Calculated properties

RPBE ΔSCF on r2SCAN+rVV10 geometries run on bare C54-TiSi2(001), surface Si atom (bonded to 4 Ti and Si, and to Ta of the adsorbate; 0.1 Å above the adsorbate-free surface's top heavy atom) beside intact adsorbed Ta(NtBu)(NEt2)3, coverage 0.64 per nm² (remark: its lab check passed, but had no case like this; the thin slab distorts; the surface is metastable, as it has a lower form; partly dissociated, with a bond stretched by over 18%; at best metastable, as a reacted form is lower; a bond of the surface opens) finished: Si 2p3/2 binding energy (referenced to the Fermi level, calibrated to one measured line) = 98.74 eV, E_B(Si 2p3/2) − E_B(substrate Si 2p3/2) = -0.34 eV
rev-vdW-DF2 run on dissociation of adsorbed Si3H8 into adsorbed SiH3SiHSiH3 and H on the I-covered, Si-terminated NbSi2(10-12) surface (5.2 I nm⁻²), cell cross-section 1.53 nm^2 (remark: not checked against measurements; an adsorbed state may be short-lived; the surface itself rearranges; the layer rearranges into a higher form than its reference, and a lower one may exist) finished: energy change of the surface reaction, each species adsorbed on its own = -0.45 eV
r2SCAN ΔSCF on r2SCAN+rVV10 geometries run on α-cristobalite SiO2(101) surface with 4.9 single silanol groups per nm², O atom (in CH3AlClO3; bonded to O and C; accepting an H bond from O) of the adsorbed product of the step O-AlMeCl* + O3 → O-AlCl(CH2-OOOH)* (earlier: AlMe2Cl monomer binds at O-H and loses Me as CH4), adsorption density 0.61 nm⁻² (remark: not checked against measurements; the product may have lower forms) finished: O 1s binding energy minus that of O bonded to O in gaseous O3 = -1.85 eV, initial-state contribution to the O 1s core-level shift relative to O bonded to O in gas-phase O3 = -0.32 eV, O 1s final-state shift with respect to O bound to O in gas-phase O3 = -1.53 eV
HSE06 ΔSCF on r2SCAN+rVV10 geometries run on adsorbate-free (100) surface of Si0.5Ge0.5 with p(2×2)-ordered tilted dimers, Cl atom (bonded to Zr, and to Si of the surface; one of 2 alike) of intact adsorbed ZrCl4, adsorption density 0.82 nm⁻² (remark: not checked against measurements; one random arrangement of the alloy) finished: chemical shift ΔE_b of the chlorine 2p3/2 binding energy relative to chlorine bonded to zirconium in ZrCl4 vapour = -1.43 eV
r2SCAN with semicore states run on amorphous ternary oxide containing gallium and zinc in a mole ratio of 1 to 1, O atom (bonded to 2 Ga and 1 Zn at 1.80 to 2.05 Å), melt-quench model no. 6, without defects (remark: such values missed their lab check; a learned potential made the glass) finished: nuclear quadrupole coupling constant C_Q of ¹⁷O = 4.97 MHz
transition-state theory on HSE06-D3(BJ)//r2SCAN+rVV10 run on β-Si3N4(0001) with F and NH coverages of 6.0 and 6.0 nm⁻², etch step (*N)2SiF2 + HF(g) + HF(g) → (*N)SiF3 + *NH + HF(g) (HF breaking the Si-N back bond, with a second HF as the proton's relay; once the site has reacted with 1 HF; the site also has a dative bond to *NH2), supercell cross-section 1.50 nm² (remark: r2SCAN+rVV10 missed its lab check on barriers; a higher saddle may lie on the way; a lower path may exist) finished: log10 of the rate constant in s⁻¹ for reaction from the adsorbed state at 25 °C = -15.8, log10 of the rate constant in s⁻¹ for reaction from the adsorbed state at 250 °C = -4.0, log10 of the rate constant in s⁻¹ for reaction from the adsorbed state at 600 °C = 2.3
PBEsol ΔSCF on r2SCAN+rVV10 geometries run on amorphous Si2N2O surface bearing 1.7 NH2, 3.4 OH and 3.4 NH nm⁻², surface Si atom (bonded to O and 3 N, and to O of the adsorbate; 1.9 Å below the adsorbate-free surface's top heavy atom) beside intact adsorbed hexafluoroacetylacetone (enol), adsorption density 0.85 nm⁻² (remark: its lab check passed, but had no case like this; one small patch, and a learned potential made the glass; the surface is metastable, as it has a lower form; at best metastable, as a reacted form is lower) finished: Si 2p3/2 BE (vs. E_vac of the adsorbate-free surface, one-point calibration to experiment) = 107.54 eV, E_B(Si 2p3/2) − E_B(substrate Si 2p3/2) = 1.08 eV
r2SCAN+rVV10 run on clean GaN(10-10), reaction Ga(CH3)3(g) → Ga(CH3)2* + CH3* (dissociative adsorption; Ga(CH3)2 goes to the N atom and CH3 to the Ga atom) at two top atoms that face each other across a trough (bare Ga and bare N), 1.32 nm² cell finished: ΔZPE‡ (transition state minus adsorbed state) = -0.01 eV, zero-point vibrational energy (ZPVE) correction to the TS energy, relative to the separated reactants = 0.01 eV, zero-point vibrational contribution to ΔE_ads in the pre-reaction state = 0.02 eV, ZPE correction to the reaction energy, separated reactants → product = 0.02 eV
RPBE//r2SCAN+rVV10 run on TiN(111), with a full layer of NH in the places of the next N, reaction N-H* + WF6 → N-WF5* + HF (first ligand exchange), periodic surface cell, 0.93 nm² (remark: r2SCAN+rVV10 missed its lab check on barriers; a higher saddle may lie on the way; a lower path may exist; a structure isn't fully relaxed) finished: activation energy of the reverse reaction starting from the adsorbed products = 0.43 eV
r2SCAN+rVV10 run on Ge(110), with one H on each top Ge atom, etch step (*Ge)GeF3 + H2O(g) → *GeH + GeF3(OH)(g) (H2O breaking the last Ge-Ge back bond; once the site has reacted with 2 HF), 1.36 nm² cell (remark: may include the relief of strain in an etched pit; other bonds change too) finished: Δμ per cell along the outward normal (final minus initial surface, any gaseous product removed) = 0.38 e Å
HSE06+rVV10 on r2SCAN+rVV10 geometries run on lone strontium atom on a free-standing one-layer 1T-ZrS2 membrane with one missing S atom in the top face (remark: not checked against measurements; assumes that the spin changes freely) finished: crossing barrier from the upper face to the lower face, with the landed adatom as initial state = 3.44 eV, penetration barrier from below, relative to the landing site = 3.44 eV, permeation barrier across the sheet, referenced to the lowest-energy site = 3.56 eV
GGA-PBEsol run on vacancy-compensated Sc-doped Pca2₁ Hf0.5Zr0.5O2, Sc on 12.5% of cation sites and vacancies on 3.12% of O sites, Hf14Zr14Sc4O62 SQS (one configuration), (111) film strained biaxially by 0%, collective polarization reversal with role reversal of polar and spacer layers (remark: the same calculation in r2SCAN+rVV10 missed its lab check; real films switch at far lower fields) finished: intrinsic coercive field for forward switching, from the steepest slope of the energy path = 6.7 MV/cm, E_c (intrinsic, max. path slope, backward) = 3.7 MV/cm
rev-vdW-DF2 run on reaction Mo((CH3)3CN)2(N(CH3)2)2* → Mo(CH3C(CH2)(CH3)N)((CH3)3CN)(N(CH3)2)2* + H* on Si-terminated tetragonal MoSi2(112) precovered with 2.4 N(CH3)2 per nm², cell cross-section 1.65 nm^2 (remark: the layer rearranges into a higher form than its reference, and a lower one may exist) finished: TS C···H distance (bond cleavage) = 1.49 Å, transition-state imaginary-mode wavenumber with immobile slab atoms, sign dropped = 1295 cm⁻¹, net adsorbate charge at the transition state from Bader analysis = -1.46 e, change in forward activation energy on including zero-point energy = -0.20 eV
HSE06 hybrid DFT run on diamond cubic Si (space group Fd-3m, No. 227), Au–S defect pair (Au_Si–S_Si), total magnetization (μB): 2 for q = +1, 1 for q = 0 (remark: the spin is unsure) finished: configuration coordinate displacement ΔQ for the +1/0 transition = 2.45 amu^½ Å, maximum ionic displacement between the +1 and 0 charge states = 0.13 Å
RPBE ΔSCF on r2SCAN+rVV10 geometries run on bare NiSi(010), in the setting Pnma, whose b is the shortest axis, C atom (bonded to 3 H and N; one of 3 alike) of intact adsorbed NMe3, coverage 0.89 per nm² (remark: not checked against measurements; the thin slab distorts; the surface is metastable, as it has a lower form) finished: core-level C 1s binding-energy shift (relative to C bonded to 3 H and N in gaseous NMe3, after adding the adsorbate-free surface's work function) = -0.41 eV
RPBE on r2SCAN geometries run on an extra Ga atom in amorphous TiN, relaxed from the largest voids, mean over sites (remark: the same calculation in r2SCAN missed its lab check; a learned potential made the glass; a lower path may be missing; other atoms move most in some hops; the glass settled further at some sites; single hops understate the barrier to diffusion) finished: migration barrier of the lowest-energy single hop, relative to its starting site = 1.47 eV